Q: What does rev-vdW-DF2 give for Co(acac)2 adsorbed on Co/Si-terminated CoSi(100) precovered with 14.1 Si per nm² (1.56 nm² cell, acac: acetylacetonate) (remark: the surface itself rearranges; an adsorbed state may be short-lived)?
A: The shortest bond from adsorbate Co to surface Si is 2.32 Å, the shortest bond from adsorbate C to surface Si is 1.96 Å, the shortest bond from adsorbate O to surface Si is 1.76 Å, the longest C-C bond length within the adsorbate is 1.52 Å, the longest Co-O bond length within the adsorbate is 1.95 Å and the longest C-O bond length within the adsorbate is 1.46 Å.